DFT results

Q: What does DFT-LDA give for ZrMnCoSi in F-43m (remark: doubtful: the gap is so narrow that the bands may be crossed or inverted)?
A: The calculated band-gap energy is 0.10 eV.

Q: What does DD-RSH-CAM give for CaIn2S3O in No. 8 (fixed CaBi2S3O cell)?
A: The calculated band-gap energy is 2.77 eV.

Q: What does TPSSh give for Li2LaBiTe4 in No. 10?
A: The calculated band-gap energy is 1.62 eV.

Task: estimate the HSE06 hybrid DFT result for hexagonal La2O3 in No. 164 (-1.5% uniaxial strain parallel to [1-100]).
Answer: calculated band-gap energy 5.27 eV
In experiments on unstrained La2O3 (P-3m1), the band gap is 6.0 eV (approximate).

Task: estimate the HISS result for Zr4Si2CN in No. 164 (fixed Ti4Si2CN cell).
Answer: calculated band-gap energy 0.00 eV

Q: What does HSE06 hybrid DFT give for RbTlO2 in No. 160?
A: The calculated band-gap energy is 2.09 eV.

Task: estimate the LAK result for LuZrPSe in No. 160 (fixed ScZrPSe cell).
Answer: calculated band-gap energy 0.00 eV

Task: estimate the PBEsol+SOC result for In2NAs in No. 115 (-1.6% isotropic strain within the (001) plane).
Answer: calculated band-gap energy 0.00 eV